DFT results

Compound & Space group & System & Theory & Result \\
\hline
rhombohedral HgSr$_{2}$B$_{2}$O$_{6}$ & R-3m & - & MACE-MPA-0 (machine-learned potential) & elastic stiffness constant C$_{44}$ 8.01 GPa; Hill-averaged Poisson ratio 0.394 \\
tetragonal Ga$_{6}$ZrBa & P4/mmm & - & PET-OMat-S (machine-learned potential) & elastic stiffness constant C$_{44}$ 35.31 GPa \\
CuFeSe2 & R-3m & started as R-3m & PET-OMat-S (machine-learned potential) & elastic stiffness constant C$_{44}$ 22.37 GPa; Hill-averaged Poisson ratio 0.357; longitudinal sound speed in the polycrystalline material 3.845 km/s; transverse wave speed c$_{T}$ in a polycrystalline solid 1.814 km/s; Debye temperature Θ$_{D}$ from the average sound velocity 236.8 K \\
rhombohedral PbSnGe$_{2}$ & R3m & - & MACE-MPA-0 (machine-learned potential) & elastic stiffness constant C$_{44}$ 12.28 GPa; Hill-averaged Poisson ratio 0.326; longitudinal sound speed in the polycrystalline material 2.941 km/s; transverse wave speed c$_{T}$ in a polycrystalline solid 1.494 km/s; Debye temperature Θ$_{D}$ from the average sound velocity 159.9 K \\